According to r2SCAN, a NbCr2/α-Ga2O3(0001) stack has an interface energy per unit area of -1.61 J/m2.

At the r2SCAN+rVV10 with HSE06 band edges level, a LaOS(201) [Cmce]/PbSe(100) [Fm-3m] junction shows a valence band lineup (LaOS measured from PbSe) of -0.52 eV.

At the r2SCAN+rVV10 with HSE06 band edges level, Sn(100) on BaO-terminated BaSnO3(001) (cubic perovskite structure) shows a barrier height Φ_Bn of -0.54 eV.

According to r2SCAN+rVV10, the PtCoO2(0001) [R-3m]/V2O5(001) [P21/m] interface has a shortest distance across the interface of 1.92 Å and an interface dipole Δ of -1.61 eV.

According to r2SCAN+rVV10, the Ag3Sn(021) [Pmmn]/BaGeO3(001) [P212121] interface (remark: this method failed a lab check: work of separation) has a work of separation per unit area of 0.78 J/m2.

According to a dielectric-dependent hybrid + SOC, the LaInO3/LaScO3 heterojunction, (001) orientation, at the in-plane lattice constant of LaScO3 has a valence band lineup (LaInO3 measured from LaScO3) of 0.193 eV, a theoretical E_g(LaInO3) of 4.882 eV and a theoretical E_g(LaScO3) of 6.168 eV.

At the r2SCAN with hybrid band edges level, amorphous Si0.6Dy0.4O1.54N0.17 on GaN (remark: a learned potential made the glass; 4f levels left out) shows a valence band offset (barrier for holes) of 0.608 eV.

According to r2SCAN+rVV10 with HSE06 band edges, P63/mmc GaS(0001) on R-3m RbSmS2(0001) (remark: 4f levels left out) has a valence band lineup (GaS measured from RbSmS2) of -1.88 eV and a conduction band lineup (GaS measured from RbSmS2) of -2.69 eV.

At the r2SCAN+rVV10 with HSE06 band edges level, Zn(0001) [P63/mmc] on CoAsS(010) [Pca21] (remark: this method failed a lab check: a barrier's change between two metals on one substrate) shows a barrier height Φ_Bn of 0.63 eV and a barrier height Φ_Bp of 1.15 eV.

At the a dielectric-dependent hybrid + SOC level, the β-Al1.25In0.25Ga0.5O3/β-(Al0.625Ga0.375)2O3 heterojunction, (−201) orientation, at the in-plane lattice constant of β-Al0.75Ga1.25O3 shows a conduction band lineup (β-(Al0.625Ga0.375)2O3 measured from β-Al1.25In0.25Ga0.5O3) of 0.271 eV, a theoretical E_g(β-Al1.25In0.25Ga0.5O3) of 6.052 eV and a theoretical E_g(β-(Al0.625Ga0.375)2O3) of 6.578 eV.

According to r2SCAN+rVV10, W(110) on LaAlO3(10−10) (rhombohedral perovskite structure) (remark: this method failed a lab check: a work of adhesion's change between two substrates) has an interface separation energy of 1.67 J/m2, a work of adhesion W_ad (at most 2γ_metal) of 1.67 J/m2 and a θ_c of 125 °.

According to r2SCAN+rVV10 with HSE06 band edges, a MoSe2(0001) [P63/mmc]/Cu3TaTe4(110) [P-43m] junction has a valence band lineup (MoSe2 measured from Cu3TaTe4) of -0.83 eV and a conduction band lineup (MoSe2 measured from Cu3TaTe4) of -1.06 eV.

According to r2SCAN+rVV10, monolayer WSi2N4 on Ir(110) has an unrelaxed work of adhesion of 0.717 J/m2, an interfacial separation d_int of 2.544 Å, a contact work function of 5.010 eV and a sheet-induced vacuum level shift of -1.196 eV.

According to r2SCAN, N_Ge or N_Si at the Si0.5Ge0.5/Ge(001) heterointerface (1.55×10¹⁴ per cm²) (remark: another sort of site lies lower; the alloy is an ordered stand-in) has an E(Ge site, interior of Ge) − E(main interface site) of 0.50 eV, an energy at the substitutional site in the sixth Ge atomic layer relative to the main interface site of 0.50 eV, a relative energy (Ge site in the 3rd Ge atomic layer vs. main interface site) of 0.49 eV, an energy with respect to the main interfacial site when replacing Ge in the first atomic layer of germanium of 0.30 eV, an interstitial site energy at the interface, referenced to the main interface site of -1.02 eV and an energy change on moving the impurity from the main interface site to the Si site in the second atomic layer of Si0.5Ge0.5 of 0.00 eV.

According to r2SCAN, a ScSi/β-Ga2O3(100) stack has an interface energy per unit area of -3.81 J/m2.

At the r2SCAN+rVV10 with HSE06 band edges level, V2AlC(0001) [P63/mmc] on SnWO4(010) [Pnna] (remark: this method failed a lab check: a barrier's change between two metals on one substrate) shows a barrier height Φ_Bn of 0.37 eV and a barrier height Φ_Bp of 1.41 eV.